Compound & Symmetry & Theory & Static relative permittivity \\
\hline
CaRh2O4 & Pnma, no. 62 & r²SCAN & 13 \\
SrZn(SO4)2 & R-3 & r²SCAN & 9 \\
Ga2TiF8 & C2/m, no. 12 & r2SCAN+U & 13 \\
Rb2PrCl5 & Pnma, no. 62 & r2SCAN and r2SCAN+rVV10 & 6 \\